[DFT (r2SCAN)] amorphous In-Ga-Zn oxide (In:Ga:Zn = 1:1:2), Zn atom (bonded to 4 O; 3.44 Å from the defect) at an O vacancy (charge +2; the missing O was bonded to 1 In and 3 Zn; nearest metals In at 2.1 Å, Zn at 2.3 Å, Zn at 2.5 Å, Zn at 2.8 Å and Ga at 3.4 Å) (remark: not checked against measurements; a learned potential made the glass; without the cell's charged background, about 0.2 eV higher per unit of positive charge; with the core hole its sign may differ): initial-state zinc 1s core-electron binding energy minus its mean value in the film without defects = 0.01 eV, initial-state Zn 1s core-level binding energy shift relative to the same atom in the defect-free structure = -0.23 eV
[DFT (r2SCAN)] amorphous InGaZnO4 of low density (4.75 g/cm³), O atom (neighbours Ga at 1.82 Å (which has 4 O), Zn at 1.98 Å (4 O), In at 2.04 Å (5 O); 2.95 Å from the defect) at interstitial H (charge -1; as H on metal; nearest metals In at 1.8 Å, Ga at 2.8 Å, In at 3.1 Å, In at 3.1 Å and Zn at 3.2 Å) (remark: such values missed their lab check; a learned potential made the glass; usually not the lowest form at this charge): C_Q(¹⁷O) = 3.90 MHz, EFG asymmetry parameter η = 0.85
[PBE0-D3(BJ)//ωB97X-D3(BJ)] EI fragmentation Ga(OH)3 + e⁻ → [OH]⁺ + Ga(OH)2 + 2e⁻ (gas phase) (remark: not checked against measurements): reaction threshold energy from thermochemistry at 0 K = 17.12 eV
[r2SCAN+rVV10] zinc-blende InP in F-43m, Zr on In's site: QTAIM charge of the Zr atom with the defect in the +1 charge state = 1.89 e
[r2SCAN+rVV10 on rescaled rev-vdW-DF2 geometries] bromine incorporated at one Al lattice site 1.1 Å beneath the Al3Ta(110) surface (Al-terminated), Br moves off-site on relaxation (remark: the same calculation in rev-vdW-DF2 missed its lab check on pure metals; metastable, as the impurity lies lower away from the site): Br-for-Al substitutional energy with μ(Br) = E(HBr, gas) − ½E(H2, gas) and μ(Al) = E(solid Al) per atom = 2.09 eV, segregation energy E_seg with respect to the same type of site at a depth of 4.0 Å (negative if this site is favoured) = -2.24 eV
[DFT (r2SCAN)] an O vacancy with added NH near the interface of amorphous Al2O3 on amorphous InGaZnO4, 2.0 Å into the amorphous Al2O3 from interface 1 (remark: one site in one model; a lower structure may be missing; not checked against measurements): binding energy of NH relative to the isolated radical (Fermi energy at the a-InGaZnO4 valence-band maximum, positive if favourable) = 1.63 eV, binding energy of NH relative to the free radical (Fermi energy at the centre of the band gap of amorphous InGaZnO4, positive if favourable) = 2.86 eV, NH binding energy Eb (vs. free radical, EF at the a-InGaZnO4 CBM, positive = bound) = 4.37 eV
[optB88-vdW//rev-vdW-DF2] bond scission of adsorbed CH2CHCHCH2 that gives CH2CHCCH2* and H* on ruthenium (10-15) (remark: the same calculation in rev-vdW-DF2 missed its lab check): ETS − EIS, with the adsorbed reactant as initial state = 1.09 eV, saddle-point energy with respect to the gaseous reactant = -1.96 eV
[r2SCAN + Landauer transport] Si at the Σ11 (113)[1-10] symmetric tilt grain boundary in fcc Al, sitting substitutionally on Al positions, solute excess counted as 2.52 solute atoms per nm² (remark: this method missed its lab check on pure metals' clean boundaries; may not be converged): solute contribution to the specific grain boundary resistance = 0.012 fΩ m², area-specific resistance = 0.359 fΩ m², average probability of electron reflection = 34.0 %, Landauer–Büttiker conductance per unit area = 0.9490 ×10¹⁵ S/m²
[LAK with a full core hole on r2SCAN geometries] amorphous In-Ga-Zn oxide (In:Ga:Zn = 1:3:6), O atom (neighbours Ga at 1.90 Å (which has 3 O), Ga at 1.90 Å (4 O), Zn at 2.01 Å (4 O); 2.37 Å from the defect) at an O vacancy (charge 0; the missing O was bonded to 1 Ga and 3 Zn; nearest metals Zn at 2.1 Å, Zn at 2.1 Å, Zn at 2.5 Å, Ga at 2.6 Å and Ga at 3.1 Å), 1 eV broadening, energy scale calibrated to ZnO's measured peak (remark: not checked against measurements; a learned potential made the glass): peak absorption cross section at the oxygen K edge (1st peak out of 3) = 1.19 Mb, O K-edge XAS intensity at the top of peak 2 of 3 (as a cross section) = 0.44 Mb, photoabsorption cross-section σ at the 3rd of 3 O K-edge peaks = 0.46 Mb
[B2GP-PLYP-D3(BJ)//ωB97X-D3(BJ)] the gas-phase dissociation ZrH2Cl2 → ZrHCl2 + H (remark: not checked against measurements): energy required to break the bond at T = 0 K = 2.92 eV
[optB88-vdW//rev-vdW-DF2] reaction Ir(CH3C(O)CHC(CH2)O)(acac)2* → Ir(acac)2* + CH3C(O)CHC(CH2)O* on Si-terminated IrSi(011) (axes b < a < c), acac: acetylacetonate (remark: the same calculation in rev-vdW-DF2 missed its lab check; the barrier may be too low, as DFT didn't follow the whole path; DFT didn't follow the whole path): ETS − EIS, with the adsorbed reactant as initial state = 1.28 eV
[B3LYP-D4/C-PCM with no outer waters] aqueous [V(OH)(H2O)5]²⁺ ion, octahedral, S = 1: d(O–H) of the most positively charged hydrogen = 0.972 Å, ZPE correction = 360.3 kJ mol⁻¹, CN_V = 6
[hybrid DFT (HSE06)] zincblende BP in F-43m, point defect H_i (remark: not checked against measurements): most positive thermodynamically stable charge state = 1 e, q_min (lowest stable charge state) = -1 e
[DFT (r2SCAN)] Cu in Fm-3m, Si-N pair (Si on Cu's site and interstitial N), 108-site supercell, 1.73 Å apart, sharing no host neighbours, N beside 5 Cu: V_rel(pair) − ΣV_rel(isolated defects) = -0.3 Å³, maximum displacement d_max of the host atoms = 0.13 Å, q_Bader(Si) = 0.98 e, shortest Si-Cu interatomic distance = 2.34 Å, displacement of Si from the ideal lattice site = 0.36 Å, q_Bader(N) = -1.63 e
[HSE06 + Boltzmann transport with a constant mean free path] intermetallic Ti2Ga3 in P4/m, r²SCAN geometry (remark: the same calculation in r2SCAN missed its lab check; the mean Hall coefficient's sign depends on the scattering that is assumed): ordinary low-field Hall coefficient RH for B ∥ a at 295 K (negative for electrons) = 2.55 ×10⁻¹⁰ m³/C, weak-field ordinary Hall constant at 295 K for a c-axis field (positive if hole-like) = -1.25 ×10⁻¹⁰ m³/C, direction-averaged ordinary low-field Hall coefficient RH at 295 K (negative for electrons) = 1.28 ×10⁻¹⁰ m³/C
[PBEsol on r2SCAN geometries] Os in P63/mmc, Os migration by the vacancy mechanism, self-diffusion (remark: not checked against measurements): migration barrier within the (001) plane = 3.26 eV, Em (3D), upper bound = 3.43 eV
[LAK on r2SCAN geometries] amorphous In-Ga-Zn-O (In:Ga:Zn = 1:2:1), In atom (neighbours O at 2.14, 2.15, 2.22 and 2.30 Å; nearest metal Zn at 2.96 Å; 2.39 Å from the defect) with the most spin in its sphere at an O vacancy (charge +1; the missing O was bonded to 3 In and 1 Ga; nearest metals In at 2.4 Å, In at 2.4 Å, In at 2.6 Å, Ga at 2.9 Å and Zn at 3.1 Å) (remark: not checked against measurements; a learned potential made the glass; it may ionize in a larger cell; the isotropic part lacks core polarization; this form is never the stable one in HSE06): A_iso(¹¹⁵In) = 5403 MHz, smallest-magnitude principal value of the ¹¹⁵In hyperfine tensor = 5348 MHz, ¹¹⁵In A-tensor principal value (middle by absolute value) = 5366 MHz, largest-magnitude principal value of the ¹¹⁵In hyperfine tensor = 5494 MHz
[RPBE//r2SCAN+rVV10] amorphous Al2O3 with 7.2 F/nm², ligand transfer F* + Si(CH3)4 → CH3* + SiF(CH3)3, which hands CH3 to a top Al atom (originally bonded to 2 O and 2 F), periodic surface cell, 1.11 nm² in area (remark: not checked against measurements; one patch of a glass that a learned potential made; the product has a lower form; the surface is metastable, as it has a lower form): overall reaction energy, separated reactants to separated products = 0.18 eV, energy change on desorption of the gaseous product = -0.48 eV
[r2SCAN with spin–orbit coupling] C14 ScOs2, r²SCAN geometry: ⟨vF⟩ = 2.98 ×10⁵ m/s
[r2SCAN-D4//rev-vdW-DF2] gaseous ZnC10H15 in the saturated vapor over solid Zn2(C5Me5)2, P-1 molecular crystal with 2 formula units in the primitive unit cell (remark: the same calculation in rev-vdW-DF2 missed its lab check on differences between like compounds; melting and decomposition are ignored; this method overstates metal-organics' vapor pressures, on average over tenfold; a very soft mode may overstate the entropy and pressure): gas-phase mole fraction at the 1 Torr saturation temperature = 3.3e-14
[harmonic transition-state theory on rev-vdW-DF2] surface reaction NH3(ads) + F(ads) → NH2(ads) + HF(ads) on Co/Si-terminated CoSi(100) (remark: this method missed its lab check on barriers): log10(kf/s⁻¹) at 200 °C, per site at unit coverages = -0.5, log10(kf/s⁻¹) at 300 °C, per site at unit coverages = 1.8, log10(kf/s⁻¹) at 400 °C, per site at unit coverages = 3.5, 300 °C reverse rate constant per site at unit coverages, log10(k/s⁻¹) = 10.8
[r2SCAN+rVV10] OH-functionalized amorphous SiO2 at 4.1 OH/nm², etch step (*O)SiF3 + MeOH(g) → *OH + SiF3(OCH3)(g) (MeOH breaking the last Si-O back bond; once the site has reacted with 2 HF), initial d(Si-F) = 1.56, 1.57, 1.57 Å and d(Si-O) = 1.60 Å at the reacting Si, 1.60 Å bond broken, cell area 1.45 nm² (remark: one patch of a glass that a learned potential made; one site of one small amorphous model; the surface is metastable, as it has a lower form): ZPE(TS) − ZPE(adsorbed reactant) = -0.15 eV, ΔE_ZPE of the transition state vs. separated reactants = -0.05 eV, zero-point energy correction to the adsorption energy prior to reaction = 0.1 eV, ZPVE term in ΔEr (sep. reactants → sep. products) = 0.02 eV
[r2SCAN+rVV10] clean Si(001)-(2×1) with a single substitutional Ge in the top layer, at the nearest equivalent site not directly bonded to the reaction site, reaction Si2H6(g) → Si2H5* + H* (dissociative adsorption) at the two atoms of one dimer (bare Si and bare Si), slab model with a 2.36 nm² lateral cell: Si-Si bond length of the newly formed bond in the product = 2.34 Å, r(H-Si), bond formed, in the product geometry = 1.49 Å
[PBE0-D3(BJ)/SMD//B3LYP-D4 with no outer waters] the aqueous conversion of [Sr(C2H6O7P2)(H2O)5] (square antiprismatic, singlet, ligand bound by 1 alcohol OH and 2 phosphoryl O, protonated at coordinated alcohol O and phosphoryl O ×2) to [Sr(C2H6O7P2)(H2O)7] (capped square antiprismatic, singlet, ligand bound by 1 alcohol OH and 1 phosphoryl OH, protonated at coordinated alcohol O, coordinated phosphoryl O and phosphoryl O), balanced by liquid water; ligand, in any protonation state: 1-hydroxyethane-1,1-diphosphonate (remark: not checked against measurements): standard Gibbs energy change at 25 °C = 16.7 kJ mol⁻¹